First-principles data

Cu2AgZn (P4/mmm) | hybrid DFT (HSE06) (remark: doubtful: it relaxed to a cell whose proportions differ from the given one's by over 8%) | heat of formation -0.02 eV per atom